1. corundum (Al₂O₃), Re_Al defect, charge -1, spin 1/2, about C1 symmetry, nucleus: Re with 6 O at 2.08 to 2.13 Å, part of the defect and with the most spin: hybrid DFT (HSE06) (remark: transition-metal guests' couplings missed their lab check; the orbital term is left out, and may be large) anisotropic ¹⁸⁷Re hyperfine constant b (A∥ = a + 2b) -230 MHz